Calculated properties

strontium-doped Hf0.5Zr0.5O2 in the polar Pca2_1 phase, Sr on 3.12% of cation sites with compensating V_O on 1.56% of O sites, (001) epitaxial film, biaxial strain of -3%, alloy modelled by one Zr16Hf15SrO63 SQS, spatially uniform switching via a tetragonal structure by DFT-PBEsol (remark: not checked against measurements) → switching barrier 53.0 meV per formula unit, energy of the reversed state relative to the start, with the dopants left in place 34.6 meV per formula unit, spontaneous polarization (half the charge switched along c) 56.3 μC/cm²
amorphous oxide of In and Zn in the atomic ratio 1:5, mean spectrum of 48 random O atoms, undefected, smeared by 1 eV, with the energy correction that puts the ZnO peak at its measured position by r2SCAN with a full core hole (remark: not checked against measurements; a learned potential made the glass) → peak cross-section of the O K-edge absorption (the only peak) 0.90 Mb